compound  space group  system  theory  remark  result
diamond cubic Si  Fd-3m  interstitial Ni, with the pure elements as reservoirs  hybrid DFT (HSE06)  a lower state may be missing; a hybrid suits this metal reservoir poorly; not checked against measurements  midgap formation energy 0.63 eV; most stable charge state with the Fermi level at midgap 0.00 e; defect formation energy of the 0 charge state for E$_{F}$ at the valence band edge 0.63 eV
bare Ru(0001) slab  -  surface Ru atom (bonded to 9 Ru, and to 2 C of the adsorbate; level with the adsorbate-free surface's top heavy atom; one of 2 alike) beside the adsorbed product of the step RuCp2 → C10H9Ru* + H* (RuCp2 dissociates at a C-H bond of a ring), adsorbate coverage of 0.99 per nm²  r2SCAN+rVV10  the product may have lower forms  shortest Ru–Ru bond 2.59 Å; maximum Ru–Ru bond length 2.74 Å; min. Ru-C bond length (C in adsorbate) 2.38 Å; longest Ru–C(ads) bond length 2.39 Å